DFT (r2SCAN) predicts that As4In5P [I-4, no. 82] has a formation energy of -0.39 eV per atom.
WC predicts that Ga2LiNaS4 [I-4, no. 82] has a formation energy of -1.03 eV per atom.